With WC, we obtain for a (110)-oriented surface of CdCN2 (cadmium cyanamide) in I-42d (6.9 Å film) an EA of 3.39 eV.

With HSE06 hybrid DFT, we obtain for the (11-20) surface of NaAg2TlSe2 in P-3m1 (11.1 Å film) an EA of 3.75 eV.

With HSE06 hybrid DFT, we obtain for a neutral sulfur antisite on the bismuth site (S_Bi) (3-fold site) in a sheet of ordered BiSbS1.5Se1.5 (30-atom cell) (remark: doubtful) an EA of 4.91 eV.

With HLE17, we obtain for a sheet of Na2PtI6 in R-3 (1 layer) an EA of 6.33 eV.

Calculations on a (100)-oriented surface of Sr2TeH2 in I4/mmm (8.2 Å film) with N12-SX yield an EA of 1.40 eV.

Calculations on a (100)-oriented surface of ordered AlP0.8Sb0.2 in I-4 (8.8 Å film) with HISS+SOC yield an EA of 4.40 eV.

With DFT-LDA, we obtain for a sheet of SnPS3 in R-3 (3 layers) an EA of 4.45 eV.

With N12, we obtain for a (100)-oriented surface of YAgS2 in P2/m (13.0 Å film) an EA of 2.63 eV.

Calculations on a (11-20)-oriented surface of Cs2SnHgBr6 in R-3 (12.0 Å film) with r2SCAN meta-GGA yield an EA of 4.55 eV.

With r2SCAN meta-GGA, we obtain for a (11-20)-oriented surface of LiCaSn in P-6m2 (9.7 Å film) an EA of 3.45 eV.

With GGA-PBEsol, we obtain for a (11-20)-oriented surface of ScBN2 in P3m1 (9.1 Å film) an EA of 1.50 eV.

With rVV10, we obtain for a sheet of Pt5Se7Te3 in Cm (1 layer) (remark: doubtful) an EA of 4.75 eV.

Calculations on a (110)-oriented surface of KNaZnO2 in C2/c (9.7 Å film) with GGA-PBEsol yield an EA of 1.44 eV.

With PBEsol+D3(BJ), we obtain for a (010)-oriented surface of LaAuS2 in C2/m (11.5 Å film) an EA of 3.46 eV.

Calculations on the (11-20) surface of MgCd2Se2Te in P3m1 (4.4 Å film) with r2SCAN meta-GGA yield an EA of 3.33 eV.

With DFT-LDA, we obtain for a (001)-oriented surface of SC16 gallium arsenide (10.4 Å film) an EA of 4.46 eV. Measurements on GaAs (F-43m) find an electron affinity of 4.07 eV (300 K).

With mBEEF, we obtain for a (110) film of Al2Se3 (aluminum selenide) (about 7 Å thick, with S for the outermost Se) an EA of 3.53 eV.

With WC, we obtain for a (100)-oriented surface of LiBaBi in P4/nmm (7.5 Å film) an EA of 1.77 eV.

With r2SCAN meta-GGA, we obtain for a (11-20)-oriented surface of CaZnSi in P63/mmc (10.4 Å film) an EA of 3.69 eV.

With GGA-PBEsol, we obtain for a (10-10)-oriented surface of Li4BaBi2 in R-3m (7.0 Å film) (remark: doubtful: the cells may differ in a second way, such as a distortion that only some of them made, so their differences needn't come from the stated change) an EA of 3.00 eV.

With vdW-DF, we obtain for a sheet of Y2GeCl2 in R-3m (2 layers) an EA of 4.00 eV.

With DFT-LDA, we obtain for the (010) surface of Ga3AlN4 in Cm (7.9 Å film) an EA of 4.09 eV.

With HSE06 hybrid DFT, we obtain for a (010)-oriented surface of Tl2HfSe3 in P21/m (5.9 Å film) an EA of 3.42 eV.

Calculations on a (100)-oriented surface of Ca2CrN3 in P-1 (9.4 Å film) with optB86b-vdW yield an EA of 2.16 eV.